Task: estimate the DD-RSH-CAM result for Cr in an interstitial position in calcium fluoride (CaF2) (Fm-3m) (remark: a lower state may be missing; less sure for a partly filled d or f shell; the host's gap may be too wide; this method missed its lab check).
Answer: (3-/-) transition level above the valence band 11.96 eV, (3-/-) transition level below the conduction band 1.39 eV, (4-/3-) transition level above the valence band 12.41 eV and (4-/3-) transition level below the conduction band 0.93 eV

Q: What does HISS give for P at the N position in wurtzite aluminum nitride (net spin moment: 1 μB for charge +1, 0 μB for charge 0) (remark: this method missed its lab check)?
A: The (0/+) donor level above the valence band is 1.30 eV and the (0/+) donor level below the conduction band is 5.31 eV.

Task: estimate the DD-r²SCAN result for a Sn–F defect pair (Sn_Si–F_i) in diamond cubic silicon (Fd-3m) (total magnetic moment 1 μB for q = 0 and 0 μB for q = -1, metastable configuration at q = 0) (remark: one charge is never the lowest (negative U)).
Answer: (-/0) acceptor level above the valence band 0.28 eV and (-/0) acceptor level below the conduction band 0.87 eV

Task: estimate the DD-RSH-CAM result for B on O's site in α-Al2O3 (R-3c) (remark: an unsure finite-size correction; a charge may not be stable; the host's gap may be too wide).
Answer: (4+/5+) transition level above the valence band 3.64 eV and (4+/5+) transition level below the conduction band 6.35 eV

Q: What does HISS give for a vacancy–H defect pair (V_Zn–H_i) in zincite (zinc oxide) (net spin moment: 2 μB for charge +1, 1 μB for charge 0) (remark: this method missed its lab check)?
A: The (0/+) donor level above the valence band is 0.76 eV and the (0/+) donor level below the conduction band is 2.70 eV.

Q: What does HSE06 give for W on B's site in Al7BN8 (Cm) (an ordered alloy) (remark: spin-orbit coupling matters here, and is left out; not converged with the cell's size; less sure for a partly filled d or f shell; a charge may not be stable; the carriers may be the host's own; the host's gap may be too narrow)?
A: The (3-/-) transition level above the valence band is 4.97 eV and the (3-/-) transition level below the conduction band is 0.07 eV.

Q: What does DD-r²SCAN give for Os at the Sn position in rutile tin dioxide (net spin moment: 1 μB for charge +3, 0 μB for charge +2)?
A: The (2+/3+) triple donor level above the valence band is 0.57 eV and the (2+/3+) triple donor level below the conduction band is 3.42 eV.

Task: estimate the HSE06 result for a Sn–H defect pair (Sn_Ga–H_i) in wurtzite gallium nitride (P6_3mc) (total magnetic moment 1 μB for q = +1 and 0 μB for q = 0, metastable configuration at q = +1) (remark: one charge is never the lowest (negative U)).
Answer: (0/+) donor level above the valence band 1.14 eV and (0/+) donor level below the conduction band 2.07 eV

Q: What does HISS give for Cr on La's site in hexagonal La2O3 (P-3m1) (net spin 1 μB at charge +2 and 2 μB at charge +1) (remark: this method missed its lab check)?
A: The (+/2+) double donor level above the valence band is 1.39 eV and the (+/2+) double donor level below the conduction band is 4.51 eV.

Q: What does HSE06 give for a Li–vacancy defect pair (Li_Ga–V_O) in monoclinic gallium oxide (3 Ga around the O site (mean 1.91 Å) and 6 O around the Ga site (mean 2.00 Å), M = 1 μ_B for charge -1, 0 μ_B for charge -2, charge -2 in its metastable form) (remark: one charge is never the lowest (negative U))?
A: The (2-/-) double acceptor level above the valence band is 3.51 eV and the (2-/-) double acceptor level below the conduction band is 0.70 eV.

Q: What does DD-r²SCAN give for a B–vacancy defect pair (B_C–V_C) in 4H-silicon carbide (P6_3mc) (kk configuration on C sites, total magnetic moment 0 μ_B for q = +1 and 1 μ_B for q = 0)?
A: The (0/+) donor level above the valence band is 2.04 eV and the (0/+) donor level below the conduction band is 1.46 eV.

Q: What does DD-r²SCAN give for Ta on Ga's site in zinc-blende GaAs (F-43m) (in its lowest form at each charge)?
A: The (+/2+) double donor level above the valence band is 0.16 eV, the rate of change with pressure of ET − EV for the (+2/+1) level is -19 meV/GPa and the pressure derivative of the (+2/+1) level depth below the conduction-band minimum is 132 meV/GPa.

Q: What does HSE06 give for an O vacancy in alpha-quartz germanium dioxide (P3_121) (total magnetic moment 1 μB for q = +1 and 0 μB for q = 0, metastable configuration at q = 0) (remark: one charge is never the lowest (negative U))?
A: The (0/+) donor level above the valence band is 3.65 eV and the (0/+) donor level below the conduction band is 1.94 eV.

Task: estimate the DD-RSH-CAM result for H at the Se position in MgZn3Se4 (P-43m) (alloy with an ordered atomic arrangement) (remark: this method missed its lab check).
Answer: (-/+) transition level above the valence band 2.63 eV and (-/+) transition level below the conduction band 0.74 eV

Task: estimate the r2SCAN result for Sr on Hf's site next to a vacancy of O in monoclinic HfO2 (P21/c) (on the O site with 3 Hf neighbours at a mean 2.08 Å, net spin 1 μB at charge +1 and 0 μB at charge 0) (remark: one charge is never the lowest (negative U); one charge would lose its carrier to a band; the host itself traps this carrier about as well; this method missed its lab check).
Answer: (0/+) donor level above the valence band -0.08 eV and (0/+) donor level below the conduction band 4.67 eV

Q: What does HSE06 give for W in an interstitial position in α-molybdenum trioxide (remark: a lower state may be missing; spin-orbit coupling matters here, and is left out; less sure for a partly filled d or f shell; an unsure finite-size correction; the host's gap is unsure; this method missed its lab check)?
A: The (5+/6+) transition level above the valence band is 1.44 eV and the (5+/6+) transition level below the conduction band is 2.08 eV.

Q: What does HISS give for Al at the Ti position in rutile (titanium dioxide) (net spin moment: 2 μB for charge +1, 1 μB for charge 0) (remark: depends on the cell's size; the host itself traps this carrier about as well; this method missed its lab check)?
A: The (0/+) donor level above the valence band is 0.87 eV and the (0/+) donor level below the conduction band is 3.29 eV.

Task: estimate the DD-r²SCAN result for a Se–vacancy defect pair (Se_P–V_In) in zincblende indium phosphide (global-minimum configuration found for each charge state) (remark: the spin is unsure).
Answer: (-/0) acceptor level above the valence band 0.46 eV, rate of change with pressure of ET − EV for the (0/-1) level -38 meV/GPa and pressure derivative of the (0/-1) level depth below the conduction-band minimum 126 meV/GPa

Task: estimate the DD-RSH-CAM result for As in an interstitial position in zirconium silicate (ZrSiO4) (I4_1/amd) (remark: a lower state may be missing; a charge may not be stable; the carriers may be the host's own; this method missed its lab check).
Answer: (4-/3-) transition level above the valence band 7.81 eV and (4-/3-) transition level below the conduction band 0.19 eV

Task: estimate the DD-RSH-CAM result for Au at the Y position in YAl3N4 (Cm) (alloy with an ordered atomic arrangement) (remark: spin-orbit coupling matters here, and is left out; less sure for a partly filled d or f shell).
Answer: (0/2+) transition level above the valence band 1.54 eV, (0/2+) transition level below the conduction band 2.72 eV, (-/0) acceptor level above the valence band 2.06 eV, (-/0) acceptor level below the conduction band 2.20 eV, (2-/-) double acceptor level above the valence band 2.81 eV and (2-/-) double acceptor level below the conduction band 1.45 eV

Q: What does DD-r²SCAN give for a Ti–vacancy defect pair (Ti_Hf–V_O) in hafnium silicate (HfSiO4) (I4_1/amd) (global-minimum configuration found for each charge state) (remark: its two charges lie on unlike sites or axes; not checked against measurements)?
A: The (+/2+) double donor level above the valence band is 3.47 eV, the rate of change with pressure of ET − EV for the (+2/+1) level is 19 meV/GPa and the pressure derivative of the (+2/+1) level depth below the conduction-band minimum is 5 meV/GPa.

Task: estimate the DD-PBE0 on r²SCAN geometries result for interstitial Ag in a-SiN:H with 20 at.% H (averaged over the lowest-energy site in each cell) (remark: not checked against measurements; the glass is a bond-switching model; the guest binds to a flaw of the glass in some cells; charge or spin leaves the guest in some cells).
Answer: (+/2+) double donor level above the valence band 0.52 eV

Task: estimate the HSE06 result for Mn in an interstitial position in aluminum antimonide (AlSb) (F-43m) (remark: a lower state may be missing; spin-orbit coupling matters here, and is left out; less sure for a partly filled d or f shell; this method missed its lab check).
Answer: (+/2+) double donor level above the valence band 0.81 eV and (+/2+) double donor level below the conduction band 0.94 eV

Q: What does DD-RSH-CAM give for Ru at the Al position in magnesium aluminate spinel (remark: less sure for a partly filled d or f shell; the host's gap may be too wide)?
A: The (2-/-) double acceptor level above the valence band is 8.85 eV and the (2-/-) double acceptor level below the conduction band is 0.38 eV.

Task: estimate the HSE06 result for an Al–Si defect pair (Al_Si–Si_N) in β-silicon nitride (P6_3/m) (global-minimum configuration found for each charge state) (remark: the pair may not be bound; not checked against measurements).
Answer: (0/2+) transition level above the valence band 1.83 eV, rate of change with pressure of ET − EV for the (+2/0) level 30 meV/GPa and pressure derivative of the (+2/0) level depth below the conduction-band minimum -16 meV/GPa

Q: What does rev-vdW-DF2 give for Ni_ad on free-standing ML 2H-WSe2 at 4% tensile biaxial strain (remark: the same atoms are lower as another defect; such values missed their lab check)?
A: The (0/+) donor level above the valence band is -0.21 eV, the (0/+) donor level below the conduction band is 1.31 eV and the position of the +1/0 defect transition level relative to E_vac is -5.64 eV.

Task: estimate the r2SCAN result for Co at the B position in cubic boron nitride (net spin moment: 1 μB for charge +1, 2 μB for charge 0) (remark: this method missed its lab check).
Answer: (0/+) donor level above the valence band 0.93 eV and (0/+) donor level below the conduction band 4.06 eV

Q: What does HSE06 give for Cu at the Ta position in ferroelectric lithium tantalate (remark: less sure for a partly filled d or f shell; the host's gap is unsure; this method missed its lab check)?
A: The (4-/3-) transition level above the valence band is 4.61 eV and the (4-/3-) transition level below the conduction band is 0.81 eV.

Task: estimate the r²SCAN+rVV10 with HSE06 band edges result for P at the Al position in GaAlSb2 (P-4m2) (alloy with an ordered atomic arrangement) (remark: spin-orbit coupling matters here, and is left out).
Answer: (+/2+) double donor level above the valence band 0.34 eV, (+/2+) double donor level below the conduction band 0.76 eV, (0/+) donor level above the valence band 0.72 eV and (0/+) donor level below the conduction band 0.38 eV

Task: estimate the HSE06 result for Tc at a substitutional site in diamond (carbon) (net spin moment: 2 μB for charge +1, 1 μB for charge 0).
Answer: (0/+) donor level above the valence band 1.21 eV and (0/+) donor level below the conduction band 4.09 eV

Task: estimate the DD-r²SCAN result for N on O's site in rhombohedral LaAlO3 (R-3c) (net spin 0 μB at charge +3 and 1 μB at charge +2, in a metastable form at charge +2) (remark: it has rearranged away from the named sites; one charge is never the lowest (negative U)).
Answer: (2+/3+) triple donor level above the valence band 4.88 eV and (2+/3+) triple donor level below the conduction band 1.36 eV

Q: What does r²SCAN with HSE06 band edges + a hydrogenic model with r²SCAN's band mass give for Si on Al's site in Al8SbAs7 (F-43m) (an ordered alloy, on the 16e site with 3 As + 1 Sb neighbours at a mean 2.49 Å) (remark: this method missed its lab check)?
A: The (0/+) donor level above the valence band is 1.62 eV and the (0/+) donor level below the conduction band is 0.03 eV.